Calculated properties

| Formula | Space group | Case | Method | Remark | Result |
|---|---|---|---|---|---|
| Cu2Li2TeO6 | C2/m | Hg substitutional on Li (Hg_Li), 1 of 8 replaced | BEEF-vdW | doubtful | total spin magnetic moment of the cell 0.063 μ_B; maximum atom-resolved spin moment 0.519 μ_B |
| cubic double perovskite NbAlSr2O6 | - | Pb substitutional on Al (Pb_Al), 1 of 4 replaced | PBEsol | doubtful | total spin magnetic moment of the cell 0.407 μ_B; maximum atom-resolved spin moment 0.077 μ_B |
| Ba3Hf2MoO9 | P-3m1 | neutral O vacancy (next to 1 Hf and 1 Mo), 30-atom cell | HSEsol | - | total spin magnetic moment of the cell 6 μ_B; maximum atom-resolved spin moment 1.704 μ_B |
| SrCsN9 | C2/c | neutral missing N atom (v_N) (site 3 of 5), calculated in a cell of 44 atoms | r2SCAN | - | total spin magnetic moment of the cell 1 μ_B; maximum atom-resolved spin moment 0.171 μ_B |
| Ga3Co4Fe | P4/mmm | Os substitutional on Fe (Os_Fe), 1 of 4 replaced | r2SCAN+rVV10 | doubtful | total spin magnetic moment of the cell 24.64 μ_B |
| RuLaBa2O6 | P-1 | Ra substitutional on La (Ra_La), 1 of 4 replaced | r2SCAN | not the ground state | total spin magnetic moment of the cell 11 μ_B |
| Ga4GeSiO10 | P-1 | neutral missing Ga atom (v_Ga) (site 1 of 2), calculated in a cell of 32 atoms | r2SCAN | - | total spin magnetic moment of the cell 3 μ_B; maximum atom-resolved spin moment 0.650 μ_B |
| Al3Ga3N2P4 | Pm | neutral missing Al atom (v_Al) (site 1 of 3), calculated in a cell of 24 atoms | MN15-L | doubtful: the moment doesn't fit the electron count, so bands are partly filled on this k-mesh | total spin magnetic moment of the cell 1.889 μ_B; maximum atom-resolved spin moment 0.309 μ_B |
| AuCs5O2Se | P4/mmm | Pt substitutional on Au (Pt_Au), 1 of 4 replaced | r2SCAN | - | total spin magnetic moment of the cell 1 μ_B; maximum atom-resolved spin moment 0.423 μ_B |
| Hf2GeSiO8 | C2 | La substitutional on Hf (La_Hf) (site 1 of 2), 1 of 4 replaced | mBJ | - | total spin magnetic moment of the cell 1 μ_B; maximum atom-resolved spin moment 0.364 μ_B |
| wolframite-type MoMgO4 | - | Si substitutional on Mg (Si_Mg), doped with 25% silicon | LDA | doubtful: a missing or small moment may come from starting with too little spin, or none | total spin magnetic moment of the cell 0.001 μ_B; maximum atom-resolved spin moment 0.000 μ_B |
| Ga3In4P6As | R3m | Ge substitutional on P (Ge_P) (site 1 of 6), 1 of 18 replaced | PBEsol | doubtful: it relaxed to a cell whose proportions differ from the given one's by over 8% | total spin magnetic moment of the cell 0.000 μ_B; maximum atom-resolved spin moment 0.000 μ_B |
| YAP (AlYO3) | - | Mo substitutional on Al (Mo_Al), 1 of 8 replaced | PBEsol | - | total spin magnetic moment of the cell 3 μ_B |
| WO3 | P-421m | Sn substitutional on W (Sn_W), 1 of 8 replaced | r2SCAN | doubtful: the moment doesn't fit the electron count, so bands are partly filled on this k-mesh | total spin magnetic moment of the cell 1.111 μ_B; maximum atom-resolved spin moment 0.129 μ_B |
| MnCaSrSe3 | Cmcm | I substitutional on Se (I_Se) (6-fold site), 1 of 18 replaced | r2SCAN+rVV10 | not the ground state | total spin magnetic moment of the cell 29 μ_B; maximum atom-resolved spin moment 4.328 μ_B |
| In2CdO4 | I41/amd | Ni substitutional on Cd (Ni_Cd), 1 of 4 replaced | PBEsol | doubtful: the run may have ended in a false, metastable or unconverged electronic or spin state | total spin magnetic moment of the cell 2.074 μ_B; maximum atom-resolved spin moment 1.578 μ_B |
| Al2Fe3Si3 | P-1 | Co substitutional on Al (Co_Al) (15-fold site), 1 of 8 replaced | PBEsol | - | total spin magnetic moment of the cell 2.008 μ_B; maximum atom-resolved spin moment 1.171 μ_B |
| ecandrewsite (TiZnO3) | - | Ir substitutional on Ti (Ir_Ti), 1 of 8 replaced | EV93 | - | total spin magnetic moment of the cell 0.999 μ_B; maximum atom-resolved spin moment 0.651 μ_B |
| wurtzite BeO | - | Sb substitutional on Be (Sb_Be), 1 of 24 replaced | mBEEF | - | total spin magnetic moment of the cell 0.999 μ_B; maximum atom-resolved spin moment 0.306 μ_B |
| YFrPo2 | P63/mmc | I substitutional on Po (I_Po), doped with 25% iodine | AM05 | doubtful | total spin magnetic moment of the cell 0.445 μ_B; maximum atom-resolved spin moment 0.188 μ_B |
| Cr2CdS4 | I41/amd | Al substitutional on Cd (Al_Cd), 1 of 4 replaced | r2SCAN | doubtful: the moment doesn't fit the electron count, so bands are partly filled on this k-mesh | total spin magnetic moment of the cell 24.89 μ_B; maximum atom-resolved spin moment 3.169 μ_B |
| Cd5B3O9Cl | Cm | neutral missing B atom (v_B) (site 2 of 2), calculated in a cell of 36 atoms | PBEsol | - | total spin magnetic moment of the cell 1 μ_B; maximum atom-resolved spin moment 0.364 μ_B |
| Na4AgCl5 | C2/m | Te substituting for Cl (site 2 of 3), 1 in 15 | optB88-vdW | - | total spin magnetic moment of the cell 1 μ_B; maximum atom-resolved spin moment 0.740 μ_B |
| Ag2MgGeO4 | I-4 | Au substitutional on Mg (Au_Mg), 1 of 4 replaced | PBEsol | doubtful: the moment doesn't fit the electron count, so bands are partly filled on this k-mesh | total spin magnetic moment of the cell 0.769 μ_B; maximum atom-resolved spin moment 0.114 μ_B |